Calculated properties

Formula, Symmetry, Theory, Optical absorption per unit volume of a small spherical particle in water between 400 and 700 nm [μm²/μm³], Optical absorption per unit volume of a small spherical particle in water between 700 and 1350 nm [μm²/μm³]
C₄N₃OTi₈, "R3̄m, no. 166", r2SCAN meta-GGA, 18, 11
Pt2TiIn, Pmmn, r2SCAN meta-GGA, 12, 4.8
Ba2GaGe3, Fmmm, r2SCAN meta-GGA, 15, 11
PtRu₂W, "P4/mmm, no. 123", r2SCAN meta-GGA, 6.9, 2.2
Y3Ni2Cu, P4/mmm, r2SCAN meta-GGA, 26, 7.9
Ru3Ge7, Im-3m, r2SCAN meta-GGA, 9.2, 7.2
tantalum disulfide, "P6₃/mmc, no. 194", r²SCAN+rVV10, 5.2, 2.6
AgCaO₂, "Pmma, no. 51", r2SCAN meta-GGA, 41, 3.6